Computed values

[PBEsol] Pt3Co (space group C2/m), spins parallel: a = 4.700 Å, length of lattice vector b = 2.713 Å, c = 8.978 Å, mass density = 18.98 g/cm3, average distance from each atom to its closest neighbor = 2.613 Å
[HSE06+D3] CH7P7O4 (space group Pc), -1% biaxial strain in the (100) plane: a = 3.764 Å, length of lattice vector b = 8.648 Å, c = 17.10 Å, mass density = 1.802 g/cm3, average distance from each atom to its closest neighbor = 1.480 Å, smallest first-neighbour distance of phosphorus = 1.405 Å